DFT results

amorphous In-Ga oxide (In:Ga = 2:1), O atom (neighbours Ga at 1.88 Å (which has 5 O), Ga at 2.04 Å (5 O), In at 2.15 Å (6 O); 2.49 Å from the defect) at an O vacancy (charge 0; the missing O was bonded to 1 In and 2 Ga; nearest metals Ga at 2.0 Å, In at 2.1 Å, Ga at 2.3 Å, In at 2.4 Å and In at 3.2 Å), 1 eV broadening, energy scale calibrated to ZnO's measured peak by r2SCAN with a full core hole (remark: such values missed their lab check; a learned potential made the glass) -> X-ray absorption onset E_onset at the O K edge (0.25 Mb criterion) 531.64 eV, O K-edge XAS intensity-weighted average energy (IWAE, 528–548 eV) 538.72 eV, energy of the 1st of 3 peaks in the oxygen K-edge X-ray absorption spectrum 533.4 eV, energy of the 2nd of 3 peaks in the O K-edge XANES 539.0 eV, E_peak (O K-edge absorption, peak 3 of 3) 540.8 eV
SiO2/Si(110) stack, Si atom (bonded to 2 O at 1.61 to 1.63 Å and 2 Si at 2.31 to 2.34 Å; bonded to the added O; 0.6 Å into the Si from the interface) at interstitial O (charge 0; 2.0 Å into the Si from the interface) in a stack by PBEsol ΔSCF on HSE06 geometries (remark: atoms' shifts narrowly missed their lab check; one small model of the interface; the frozen core made Si's shifts 12% too large in test molecules) -> Si 2p CLS vs. the average BE inside defect-free Si 1.28 eV, initial-state term of the Si 2p XPS chemical shift, measured from the mean peak position within the Si layer of the defect-free model 0.47 eV, Si 2p XPS shift, screening part (ref. average peak position inside defect-free silicon) 0.81 eV
the gas-phase protolysis Mo(N(CH3)2)4 + N2H4 → Mo(N(CH3)2)3(NH2NH) + HN(CH3)2 by PBE0-D3(BJ)//ωB97X-D3(BJ) (remark: the same calculation in ωB97M-V missed its lab check on transition metals' reaction enthalpies) -> ΔrH(298 K) 4.0 kJ mol⁻¹
ZnO (zinc(II) oxide) [#186], Zn vacancy at the threading edge (a-type) dislocation, Burgers vector 1/3⟨11-20⟩, line along [0001], glide plane (1-100), core structure: 8 ring, one defect per 10.4 Å of line by HSE06 on r2SCAN geometries (remark: the same calculation in r2SCAN missed its lab check in Si; the core shifts or is rebuilt, so it depends on the defects' spacing) -> Eb to the dislocation (Eb > 0 attractive), EF at midgap, q_core = -1, q_bulk = -2 2.47 eV, dislocation binding energy of the defect with charge 0, positive if attractive 2.71 eV, dislocation binding energy of the defect with charge -1, positive if attractive 2.83 eV, dislocation binding energy of the defect with charge -2, positive if attractive 2.18 eV
bare diamond(100), with symmetric dimers (2×1), surface C atom (bonded to 3 C, and to Hf of the adsorbate; 0.1 Å above the adsorbate-free surface's top heavy atom) beside reacted Hf(NMe2)4 (split into C8H23HfN4 (on C) and H (on C)), coverage 0.99 per nm² by r2SCAN on r2SCAN+rVV10 geometries (remark: other products may be lower) -> Bader atomic charge q(C) in the electronic ground state -0.37 e, C Bader charge (core-hole state, incl. hole charge) -1.01 e
Sc-substituted Pbca HfO2 (antipolar orthorhombic), Sc/(all cations) = 6.25%, compensating O vacancy site fraction = 1.56%, polar-phase (111) in-plane lattice, ε∥ = 0%, this phase in its lowest-energy epitaxial orientation, single quasirandom Hf30Sc2O63 supercell by r2SCAN+rVV10 (remark: not checked against measurements) -> shortest axis of the pseudocubic unit cell 5.004 angstrom, bpc (apc ≤ bpc ≤ cpc) 5.055 angstrom, pseudocubic long-axis length 5.227 angstrom
amorphous In-Ga-Zn oxide (In:Ga:Zn = 2:1:3), O atom (bonded to 1 In and 2 Zn; 3.26 Å from the defect) at an O vacancy holding one H (charge +1; as H on metal; the missing O was bonded to 1 Ga and 2 Zn; nearest metals Ga at 1.8 Å, Zn at 1.9 Å, Zn at 2.1 Å, Zn at 2.9 Å and Ga at 3.3 Å) by r²SCAN (remark: not checked against measurements; a learned potential made the glass; without the cell's charged background, about 0.2 eV higher per unit of positive charge; with the core hole its sign may differ) -> initial-state oxygen 1s core-electron binding energy minus its mean value in the film without defects -0.77 eV, change in the atom's initial-state O 1s binding energy on introducing the defect -0.09 eV
SiC [P63mc], interstitial Ni at the Si core of the Frank partial of vacancy type, 4H polytype, Burgers vector 1/4[0001], line along ⟨11-20⟩, fault plane (0001), lowest core structure found, one defect per 12.3 Å of line by r²SCAN (remark: this method missed its lab check in Si; the clean core has a lower form, which was corrected for; the core shifts or is rebuilt, so it depends on the defects' spacing) -> segregation energy to the dislocation with EF at VBM + 0.57 eV, sign chosen so that positive means attraction 3.29 eV, segregation energy to the dislocation with EF at VBM + 1.74 eV, sign chosen so that positive means attraction 2.43 eV
zincblende gallium(III) arsenide, pair made of As-site Si and an As vacancy, charge -1, spin 1/2, about C1 symmetry, nucleus: Ga with 3 As at 2.51 to 2.65 Å and 1 Ga at 2.90 Å, 3.57 Å from the atom with the most spin by HSE (remark: this charge is never the stable one) -> ∫(ρ↑ − ρ↓) dV over the atom's Voronoi cell 0.046 electrons, s contribution to the site's PAW-sphere spin magnetisation 0.015 electrons, site-projected net spin of p character (PAW sphere) 0.009 electrons, atomic d spin population ρd (PAW sphere) 0.007 electrons
amorphous In-Ga-Zn oxide (In:Ga:Zn = 3:1:2), O atom (of those within 4 Å) whose 1s level changes most at an O vacancy (charge +2) by HSE06 ΔSCF on r2SCAN geometries (remark: not checked against measurements; a learned potential made the glass; some sites aren't minima in HSE06; some sites include a lasting rearrangement of the glass) -> 1σ scatter in ΔEB(O 1s) over 29 sites 0.39 eV
Zn-substituted γ-InSe (R3m, 6.25% Zn on the In site, 1.1×10²¹ cm⁻³), 3D bulk layered phase, charge-neutral ordered dopants, site bonded to 3 Se and 1 In, lower half of its layer along z, undoped r2SCAN+rVV10 cell, 3m dopant site, no spin-orbit by TASK on r2SCAN+rVV10 geometries (remark: not checked against measurements; another form is close in energy, and other methods may prefer it) -> E_VBM − EF (pristine host, rigid bands, equal hole concentration) 0.483 eV, DOS at the Fermi level in the rigid-band approximation (undoped host, same hole density) 3.9e+21 per eV per cm³
wurtzite GaN with 33.3% Gd on the cation sublattice, (0001) thin film, +2% epitaxial strain, one Ga32Gd16N48 SQS supercell, lowest unconstrained path found for ferroelectric switching of 48 f.u. by r2SCAN+rVV10 (remark: 4f levels left out) -> cell volume per cation at the saddle point 27.77 Å³, lattice parameter ratio c/a of the transition-state structure 1.532, computed band gap (at the transition state) 1.73 eV
short-circuited W(110)/ZrO2(001)/W(110) capacitor with a polar Pca2_1 film, 8 cation planes thick, bcc W strained to fit the film, abrupt single-domain model, polarization counted from cubic fluorite, with 1/2 N added for each outermost cation at its top interface, polarized toward the top interface by PBEsol on r2SCAN+rVV10 geometries (remark: not checked against measurements) -> top-contact Schottky barrier for electrons minus that of the stoichiometric contact -0.41 eV
Si2CN4 [Aea2], Cr on C's site by DD-RSH-CAM (remark: this method missed its lab check on levels) -> 0–0 transition energy for hole capture starting from charge state -1 3.94 eV, Franck–Condon shift for hole capture at charge -1 0.73 eV, mean phonon energy of the q → q + 1 hole-capture transition with q = -1 94 meV, lower bound on the Huang–Rhys factor S for hole capture in charge state -1 7.8, classical nonradiative hole-trapping barrier (defect charge -1 before capture) 3.52 eV, free-to-bound emission peak (radiative hole capture, initial q = -1) 3.21 eV
Si0.5Ge0.5(100) surface with OH on the dimer Si and H on the dimer Ge, in a zigzag pattern along each row, band of the Si-O stretch of OH bonded to Si (mixed with the bend of OH bonded to Si; motion of the slab's own bonds; the lower in wavenumber of 2 such; 3 modes per cell) at the reacting site before the step O-H* + HfCl4 → O-HfCl3* + HCl, slab model with a cell area of 1.2 nm² by GGA-PBEsol (remark: one random arrangement of the alloy) -> mean internuclear distance r of the bonds taking part in the stretch 1.670 angstrom
W2C (tungsten semicarbide) [#162], C-site Ga, most stable of the symmetry-inequivalent sites by PBEsol on r2SCAN geometries (remark: not checked against measurements) -> solution energy of Ga relative to bulk Ga and diamond 4.89 eV